Computed values

At the r2SCAN level, SrSnGeO₅ (P1̄) shows a density of 5.50 g/cm3, a ΔE vs. competing phases of -21 meV per atom and an E_coh of 5.15 eV per atom.
According to r2SCAN+rVV10, CaIn2Bi2 (P63/mmc) has a density of 6.77 g/cm3, a ΔE vs. competing phases of 2 meV per atom, an E_coh of 2.93 eV per atom and a density of states at the Fermi level of 0.05 per eV per atom.
According to r2SCAN+rVV10, perovskite thulium cobaltite has a density of 9.34 g/cm3 and a ΔE vs. competing phases of -33 meV per atom.
According to r2SCAN+rVV10, Rb₅CuO₂S (P4/mmm) has a density of 3.44 g/cm3, a ΔE vs. competing phases of 11 meV per atom and an E_coh of 3.08 eV per atom.
At the r2SCAN level, Mg2VN3 (Cmc21) shows a density of 3.27 g/cm3, a ΔE vs. competing phases of -116 meV per atom and an E_coh of 4.90 eV per atom.
According to r2SCAN, ScTiN₂ (C2/m) has a density of 4.86 g/cm3, a ΔE vs. competing phases of 14 meV per atom, an E_coh of 6.62 eV per atom and a density of states at the Fermi level of 0.27 per eV per atom.
At the rev-vdW-DF2 level, Pb2Bi2Se5 (P-3m1) shows a density of 7.77 g/cm3 and a ΔE vs. competing phases of 2 meV per atom.
According to r2SCAN+rVV10, AgSnTe₂ (P4/mmm) has a density of 7.26 g/cm3, a ΔE vs. competing phases of 68 meV per atom, an E_coh of 3.05 eV per atom and a density of states at the Fermi level of 0.52 per eV per atom.
At the r2SCAN level, ScRh₂Sn₂ (Pmmn) shows a density of 8.48 g/cm3, a ΔE vs. competing phases of 25 meV per atom, an E_coh of 5.06 eV per atom and a density of states at the Fermi level of 0.31 per eV per atom.
At the r2SCAN+rVV10 level, Mo₉NiSi₆ (Cm) shows a density of 8.13 g/cm3, a ΔE vs. competing phases of 77 meV per atom, an E_coh of 5.85 eV per atom and a density of states at the Fermi level of 0.71 per eV per atom.
According to r2SCAN-L, Ti₄Rh₃ (I4/mmm) has a density of 7.84 g/cm3.
At the r2SCAN level, Sc₃Te₂Se₂ (C2/m) shows a density of 5.11 g/cm3, a ΔE vs. competing phases of 19 meV per atom, an E_coh of 4.79 eV per atom and a density of states at the Fermi level of 0.33 per eV per atom.
At the r2SCAN level, LiSnP (P6₃mc) shows a density of 3.53 g/cm3, a ΔE vs. competing phases of 100 meV per atom and an E_coh of 3.06 eV per atom.
According to r2SCAN, Sc₂Pd₃Ga (P3̄m1) has a density of 7.99 g/cm3, a ΔE vs. competing phases of 24 meV per atom, an E_coh of 4.74 eV per atom and a density of states at the Fermi level of 0.54 per eV per atom.
At the r2SCAN level, La2Sn2O7 (Fd-3m) shows a density of 6.75 g/cm3, a ΔE vs. competing phases of -120 meV per atom and an E_coh of 5.93 eV per atom.
According to r2SCAN, NaNbN₂ (R3̄m) has a density of 4.98 g/cm3 and a ΔE vs. competing phases of 14 meV per atom.
At the r2SCAN level, spinel cadmium indate (Fd3̄m) shows a density of 6.93 g/cm3, a ΔE vs. competing phases of -17 meV per atom and an E_coh of 4.16 eV per atom. Measurements on it find a density of 6.92 g/cm³ (spinel, powder).
At the r2SCAN+rVV10 level, Rb₄BeP₂ (R3̄m) shows a density of 2.76 g/cm3, a ΔE vs. competing phases of -65 meV per atom and an E_coh of 2.53 eV per atom.
At the r2SCAN+rVV10 level, Cd₂ZnTe₂Se (I4̄m2) shows a density of 5.70 g/cm3, a ΔE vs. competing phases of 41 meV per atom and an E_coh of 2.59 eV per atom.
According to r2SCAN+rVV10, beta-cadmium indium selenide (I4̄) has a density of 5.46 g/cm3, a ΔE vs. competing phases of -25 meV per atom and an E_coh of 3.20 eV per atom. Experiment gives it a density of 5.54 g/cm³ (β).
At the r2SCAN level, ErNiSn (Pnma) shows a density of 9.70 g/cm3, a ΔE vs. competing phases of -45 meV per atom and a density of states at the Fermi level of 0.50 per eV per atom.
At the r2SCAN level, CaMg₄Cu₂ (P4₂/mnm) shows a density of 3.00 g/cm3, a ΔE vs. competing phases of 58 meV per atom, an E_coh of 2.45 eV per atom and a density of states at the Fermi level of 0.39 per eV per atom.
According to r2SCAN+rVV10, Sc₂AsTe (R3̄m) has a density of 5.36 g/cm3, a ΔE vs. competing phases of 38 meV per atom, an E_coh of 5.03 eV per atom and a density of states at the Fermi level of 0.46 per eV per atom.
At the r2SCAN level, IrAg₇ (Fm3̄m) shows a density of 11.75 g/cm3, a ΔE vs. competing phases of 168 meV per atom, an E_coh of 3.23 eV per atom and a density of states at the Fermi level of 0.38 per eV per atom.
At the r2SCAN level, kesterite AgCuZnSnSe₄ shows a density of 5.65 g/cm3, a ΔE vs. competing phases of 13 meV per atom and an E_coh of 3.14 eV per atom.
At the r2SCAN+rVV10 level, ZrGe2O6 (P-31m) shows a density of 5.89 g/cm3, a ΔE vs. competing phases of 37 meV per atom and an E_coh of 5.95 eV per atom.
According to r2SCAN, t-zirconia has a density of 6.04 g/cm3 and an E_coh of 7.51 eV per atom. As measured, ZrO2 (P42/nmc) has a density of 6.1 g/cm³ (tetragonal). As measured, ZrO2 (monoclinic, P21/c) has a cohesive energy of 7.562 eV per atom (0 K).
At the r2SCAN level, Li₄TaNb₃O₁₂ (R3) shows a density of 5.34 g/cm3, a ΔE vs. competing phases of 1 meV per atom and an E_coh of 6.22 eV per atom.
At the r2SCAN level, Sc₂NiP (Amm2) shows a density of 4.47 g/cm3, a ΔE vs. competing phases of -15 meV per atom, an E_coh of 5.11 eV per atom and a density of states at the Fermi level of 0.48 per eV per atom.
According to r2SCAN+U, Sr₄MnTiO₈ (Cmmm) has a density of 5.23 g/cm3 and a ΔE vs. competing phases of -11 meV per atom.
According to r2SCAN, YGaTeO₆ (P3̄1c) has a density of 5.76 g/cm3, a ΔE vs. competing phases of -14 meV per atom and an E_coh of 5.17 eV per atom.
At the r2SCAN level, Th3In2C (Cmmm) shows a density of 9.99 g/cm3, a ΔE vs. competing phases of 15 meV per atom, an E_coh of 5.46 eV per atom and a density of states at the Fermi level of 0.69 per eV per atom.